Computed values

| Formula | Symmetry | Functional | Remark | E_mix (ref. CdHg2S2Se and CdHg2Te2Se, both Cmc21) [meV atom⁻¹] |
|---|---|---|---|---|
| Cd2Hg4Te3SSe2 | P1 | PBE0-1/3 | doubtful: it includes the strain energy of another functional's geometry | 9.366 |